DFT results

- (110) YZrZn2 surface (space group Fm-3m), t_film = 9.6 Å: LDA (remark: doubtful: it includes the strain energy of another functional's geometry) surface energy σ 1.5 J/m^2
- (100) CdSnWO6 surface (space group P4_2nm), t_film = 9.7 Å: HSE06 surface energy σ 0.8 J/m^2
- PbSnS2 (space group C2/m), (010) surface, 12.3 Å film: HISS+SOC (remark: doubtful: it includes the strain energy of another functional's geometry) surface energy σ 0.0 J/m^2
- (010) CsInBr3 surface (space group P-1), t_film = 15.0 Å: TPSS (remark: doubtful: it includes the strain energy of another functional's geometry) surface energy σ 0.1 J/m^2
- (11-20) YScCS surface (space group R3m), t_film = 3.6 Å: GGA-PBEsol surface energy σ 1.3 J/m^2
- RuPtZnAl (space group F-43m), (110) surface, 17.0 Å film: r²SCAN+SOC surface energy σ 2.1 J/m^2
- (010) Ga2AlAsSe3 surface (space group Cm), t_film = 3.9 Å: WC (remark: doubtful: it includes the strain energy of another functional's geometry) surface energy σ 0.4 J/m^2
- (110) BaMg3Ga2 surface (space group C2/m), t_film = 8.8 Å: GGA-PBEsol surface energy σ 0.9 J/m^2
- (10-10) Ca3Ag3As2Sb surface (space group P-62m), t_film = 12.5 Å: r²SCAN surface energy σ 1.0 J/m^2
- (0001) Ga3Bi surface (space group P6_3/mmc), t_film = 4.6 Å: GGA-PBEsol surface energy σ 0.5 J/m^2
- (010) SrCuMnTe3 surface (space group P2_1/m), t_film = 6.2 Å: r²SCAN+rVV10 (remark: doubtful: it includes the strain energy of another functional's geometry) surface energy σ 0.6 J/m^2
- (110) half-Heusler NbCoGe surface, t_film = 10.0 Å: GGA-PBEsol surface energy σ 2.7 J/m^2
- Ga2PSb (space group P3m1), (11-20) surface, 6.1 Å film: GGA-PBEsol surface energy σ 0.5 J/m^2
- Ti2Mo3Si3 (space group Ibam), (100) surface, 9.6 Å film: vdW-DF3-opt1 (remark: doubtful: it includes the strain energy of another functional's geometry) surface energy σ 2.9 J/m^2
- beryllium diphosphide (BeP2) (space group P4_12_12), (001) surface plane, t_film = 8.5 Å: MS2 (remark: doubtful: it includes the strain energy of another functional's geometry) surface energy σ 0.8 J/m^2
- (001) RhPt2 surface (space group I4_1/amd), t_film = 11.6 Å: HSE06 (remark: doubtful: it includes the strain energy of another functional's geometry) surface energy σ 2.4 J/m^2